Simulation summary

PET-OMat-S (machine-learned potential) gives Hf2CoNiSi2 (space group R3m) a compression modulus of 152 GPa.

MACE-MPA-0 (machine-learned potential) predicts that half-Heusler HfNiSi has a compression modulus of 163 GPa.

Stillinger-Weber (force field) gives Hg2ZnSTe2 (space group P3m1) a compression modulus of 53 GPa.

PET-OMat-S (machine-learned potential) predicts that Cu6PtGa (space group P4/mmm) has a compression modulus of 147 GPa.

DFT-r2SCAN gives rock-salt LiBr (space group Fm-3m) a compression modulus of 28 GPa. In the lab, LiBr (Fm-3m) shows a bulk modulus of 23.5 GPa (ultrasonic).

MACE-MPA-0 (machine-learned potential) predicts that Rb4Cl3Br (space group Pmmm) has a compression modulus of 15 GPa.

DFT (LDA) predicts that wurtzite GaAs (space group P63mc) has a compression modulus of 74 GPa. Experimentally, GaAs (F-43m) has a bulk modulus of 75.5 GPa (300 K, adiabatic).

DFT-PBEsol gives W2MoSi6 (space group C222) a compression modulus of 230 GPa.

MACE-MPA-0 (machine-learned potential) gives IrCu (space group P4/mmm) a compression modulus of 217 GPa.

DFT-PBEsol gives InGaN2 (space group P4/mmm) (same cell size and shape as InScN2) a compression modulus of 139 GPa.

DFT-PBEsol predicts that Mg4SeTe3 (space group P-4m2) has a compression modulus of 39 GPa.

PET-MAD-S 1.6+D3(BJ) (machine-learned potential) gives BiSbSe3 (space group R3m) a compression modulus of 37 GPa.